Zn2Ge2P3Sb [C2] | MS1 (remark: doubtful) | electron effective mass: 0.12 m_0
In2TeS [Pmn2_1] | DFT (PBEsol) | electron effective mass: 0.18 m_0
CsScO2 [P4/nmm] | LAK | electron effective mass: 1.13 m_0
K2SeO3 [P-3m1] | DFT (PBEsol) | electron effective mass: 1.33 m_0
KTlH2F4 [I422] | DFT (r2SCAN) | electron effective mass: 0.93 m_0
Sc4InGaN6 [C2/m] | DFT (r2SCAN) | electron effective mass: 0.45 m_0
Li2RbPSe2S2 [Fmm2] | DFT (PBEsol) | electron effective mass: 0.58 m_0
KSrBi [F-43m] | vdW-DF2 | electron effective mass: 0.13 m_0
K2CuBi [Cmcm] | DFT (r2SCAN) | electron effective mass: 0.21 m_0
ScBrI2 [C2/m] | r2SCAN+D3(BJ) (remark: doubtful) | electron effective mass: 1.05 m_0
TlIn3Br4 [Cmmm] | DFT (PBEsol) (remark: doubtful) | electron effective mass: 0.24 m_0
KSr2SbO [P4/mmm] | DFT (LDA) | electron effective mass: 0.13 m_0
CsLiCdS2 [I-4m2] | PBEsol+D3(BJ) | electron effective mass: 0.25 m_0
InGaSSe [R3m] | MGGAC (remark: doubtful) | electron effective mass: 0.25 m_0
Fr2CuAgS4 [Amm2] | DFT (r2SCAN) | electron effective mass: 0.76 m_0
LiTiRuAs [F-43m] | DFT (LDA) | electron effective mass: 0.70 m_0